First-principles data

We ran optB86b-vdW on a bilayer of GaSe-type GaInTe2 (Te-Ga-In-Te from the bottom) on GaSe-type GaInTe2 (Te-In-Ga-Te from the bottom) sliding from AbbA BccB to AbbA CaaC stacking (sites lettered from the bottom, anions in capitals) (remark: not checked against measurements; sensitive to the choice of valence shells) and found that its interlayer binding energy is 18.27 meV Å⁻², its sliding activation barrier E_a is 24.20 meV per unit cell, its sliding energy barrier per unit area is 1.590 meV Å⁻² and its peak shear stress between the layers is 330 MPa.
When a bilayer of GaSe-type Ga2SSe (S-Ga-Ga-Se from the bottom) on SnS2 sliding from AbC AbbA to AbC BccB stacking (sites lettered from the bottom, anions in capitals, strained to a common lattice) is calculated with rev-vdW-DF2 (remark: not checked against measurements; sensitive to the choice of valence shells), the interlayer binding energy (in AbC AbbA stacking) is 16.37 meV/Å², the sliding barrier height leaving AbC AbbA stacking is 18.55 meV per unit cell, the area-normalised sliding barrier out of AbC AbbA stacking is 1.577 meV Å⁻², the sliding barrier out of AbC BccB stacking is 14.29 meV per unit cell and the peak interlayer shear stress (out of AbC AbbA stacking) is 367 MPa.
We ran rev-vdW-DF2 on ZrSSe on SnSe2 with the Se plane at the interface (Se-Zr-S upward), sliding from AbC AbC to AbC BcA stacking (sites lettered from the bottom, anions in capitals, strained to a common lattice) (remark: not checked against measurements; sensitive to the choice of valence shells) and found that its interlayer binding energy in AbC AbC stacking is 19.41 meV Å⁻², its energy barrier for sliding out of AbC AbC stacking is 27.63 meV per unit cell, its area-normalised sliding barrier from the AbC AbC stacking is 2.243 meV Å⁻², its interlayer slip barrier from AbC BcA stacking is 6.89 meV per unit cell and its maximum restoring shear stress for interlayer sliding away from AbC AbC stacking is 429 MPa.
When a bilayer of α-In2Se3-type Al2Se3 (fourfold side up) on α-In2Se3-type Al2Se3 (fourfold side down) sliding from AbBcA BcAaB to AbBcA CaBbC stacking (sites lettered from the bottom, anions in capitals) is calculated with optB86b-vdW (remark: not checked against measurements; sensitive to the choice of valence shells), the interlayer binding energy (in AbBcA BcAaB stacking) is 20.28 meV/Å² and the peak interlayer shear stress (out of AbBcA BcAaB stacking) is 349 MPa.
We ran DFT-LDA on a ZrSSe (S-Zr-Se from the bottom) on HfSe2 bilayer as its top layer slides from the AbC AcB into the AbC BaC stacking (sites lettered from the bottom, anions in capitals, strained to a common lattice) (remark: not checked against measurements; rough, as the gap is nearly or fully closed; the LDA lacks long-range dispersion) and found that its areal interlayer binding energy of the AbC BaC stacked bilayer is 11.30 meV Å⁻².
We ran DFT-LDA on a bilayer of α-In2Se3-type In2Te3, top layer fourfold side down and bottom layer fourfold side up, sliding from AcBbA BcCaB to AcBbA CaAbC stacking (sites lettered from the bottom, anions in capitals) (remark: not checked against measurements; a layer's own planes slip at some shifts, so it may keep its form only by symmetry; the LDA lacks long-range dispersion) and found that its interlayer binding energy is 11.12 meV Å⁻².
When a 5-layer stack of WSe2 in AbA BcB AbA BcB AbA stacking (sites lettered from the bottom, anions in capitals) is calculated with rev-vdW-DF2 (remark: not checked against measurements; sensitive to the choice of valence shells), the interlayer binding energy per unit area per interface is 22.48 meV Å⁻².
We ran rev-vdW-DF2 on 4-layer GaS in the AbbA-BaaB-AccA-CaaC stacking order (sites lettered from the bottom, anions in capitals) (remark: not checked against measurements; this method probably binds layers somewhat too strongly) and found that its interlayer binding energy per unit area per interface is 15.82 meV Å⁻².
When a bilayer of GaSe-type GaInS2 (S-In-Ga-S from the bottom) on GaSe sliding from AbbA BccB to AbbA CaaC stacking (sites lettered from the bottom, anions in capitals, strained to a common lattice) is calculated with r²SCAN+rVV10 (remark: not checked against measurements), the interlayer binding energy (in AbbA CaaC stacking) is 15.15 meV/Å², the sliding barrier (out of AbbA CaaC stacking) is 15.04 meV per unit cell, the sliding barrier per area (out of AbbA CaaC stacking) is 1.248 meV/Å² and the sliding barrier (out of AbbA BccB stacking) is 13.18 meV per unit cell.
We ran rev-vdW-DF2 on a parallel bilayer of CdI2-type PbCl2 sliding from AbC AbC to AbC BcA stacking (sites lettered from the bottom, anions in capitals) (remark: not checked against measurements; this method probably binds layers somewhat too strongly) and found that its interlayer binding energy (in AbC BcA stacking) is 11.04 meV/Å², its interlayer slip barrier from AbC BcA stacking is 32.78 meV per unit cell, its sliding barrier per area (out of AbC BcA stacking) is 2.040 meV/Å² and its energy barrier for sliding out of AbC AbC stacking is 18.39 meV per unit cell.
We ran rev-vdW-DF2 on a stack of MoS2, MoS2 and WS2 (bottom to top) in AbA BcB CaC stacking (sites lettered from the bottom, anions in capitals, strained to a common lattice) (remark: not checked against measurements; this method probably binds layers somewhat too strongly) and found that its interlayer binding energy per unit area per interface is 22.57 meV Å⁻².
We ran rev-vdW-DF2 on a parallel bilayer of GaSe sliding from AbbA BccB to AbbA CaaC stacking (at +2% biaxial strain, sites lettered from the bottom, anions in capitals) (remark: not checked against measurements; sensitive to the choice of valence shells) and found that its interlayer binding energy is 15.48 meV Å⁻², its sliding activation barrier E_a is 16.27 meV per unit cell, its sliding energy barrier per unit area is 1.262 meV Å⁻² and its peak shear stress between the layers is 285 MPa.
When a vertical heterostructure of one SnSe2 monolayer on one polar α-In2Se3-type Al2Se3 monolayer (1×1 on 1×1 cells, the polar layer strained to fit, the polar layer's dipole away from SnSe2, which lies on its sixfold side) is calculated with optB86b-vdW (remark: not checked against measurements; sensitive to the choice of valence shells), the interlayer binding energy is 20.35 meV Å⁻² and the interlayer spacing d (between the facing atomic planes) is 3.070 angstrom.
When a 5-layer stack of InSe in AbbA BccB AbbA CaaC AbbA stacking (sites lettered from the bottom, anions in capitals) is calculated with optB86b-vdW (remark: not checked against measurements; sensitive to the choice of valence shells), the interlayer binding energy per unit area per interface is 18.84 meV Å⁻².
We ran optB86b-vdW on ML ZrSe2 atop polar ML CuBiP2Se6 (√3×√3 on 1×1 cells, rotated by 30°, the polar layer strained to fit, the polar layer's dipole towards ZrSe2, which lies on its side with the Cu) (remark: not checked against measurements; sensitive to the choice of valence shells) and found that its interlayer binding energy is 22.32 meV Å⁻² and its interlayer spacing d (between the facing atomic planes) is 3.060 angstrom.
When a 4-layer stack of MoS2 in AbA CaC BcB CbC stacking (sites lettered from the bottom, anions in capitals) is calculated with rev-vdW-DF2 (remark: not checked against measurements; this method probably binds layers somewhat too strongly), the interlayer binding energy per unit area per interface is 22.69 meV Å⁻².
We ran r²SCAN+rVV10 on a bilayer of SnSSe (Se-Sn-S from the bottom) on SnSe2 sliding from AbC AcB to AbC BaC stacking (sites lettered from the bottom, anions in capitals, strained to a common lattice) (remark: not checked against measurements) and found that its areal interlayer binding energy of the AbC AcB stacked bilayer is 16.31 meV Å⁻², its energy barrier for layer sliding, leaving AbC AcB stacking is 20.31 meV per unit cell, its E_b per area for sliding from AbC AcB stacking order is 1.646 meV Å⁻², its energy barrier for layer sliding, leaving AbC BaC stacking is 15.88 meV per unit cell and its peak interlayer shear stress out of AbC AcB stacking is 368 MPa.